DFT results

- PtSe2, ultrathin sheet: PW91 m_e* 0.28 m_e
- monoclinic InCu7O4 (C2/m, monoclinic): mBJ (remark: doubtful) m_e* 0.32 m_e
- cubic NaBaHfBiO6 (F-43m, cubic), uniaxial strain ε = -0.75% along [110]: GGA-PBE (remark: doubtful) m_e* 0.35 m_e
- cubic Ga3BAs4 (P-43m, cubic): GGA-PBE (remark: doubtful) m_e* 0.23 m_e
- AlAs, uniaxial strain ε = -0.75% along [111]: GGA-PBE (remark: doubtful: the result may have an error that comes from the set-up or the analysis) m_e* 0.33 m_e [measured: unstrained AlAs (F-43m): electron mass 0.35 m_e (density-of-states, approximate)]
- tetragonal LuYSc2O6 (P4/mmm, tetragonal), at the lattice parameters of LuYAl2O6: AM05 m_e* 0.45 m_e
- monoclinic BiGa2N3 (Cm, monoclinic): GGA-PBEsol m_e* 0.45 m_e
- tetragonal SnZnO2 (P4mm, tetragonal): PBE+D3 m_e* 0.31 m_e
- orthorhombic TiSiO4 (Cmmm, orthorhombic): GGA-PBEsol m_e* 0.81 m_e
- rhombohedral ScAl3O6 (R3, rhombohedral), -1.5% (0001) biaxial strain, out-of-plane dimension fixed: rSCAN m_e* 2.59 m_e
- Ba2ZrTiO6 (Fm-3m), -0.5% uniaxial strain along [110]: DFT-LDA m_e* 0.57 m_e
- tetragonal Cs2SnICl5 (I4mm, tetragonal), (100) biaxial strain, ε = +3%: GLLB-SC m_e* 0.76 m_e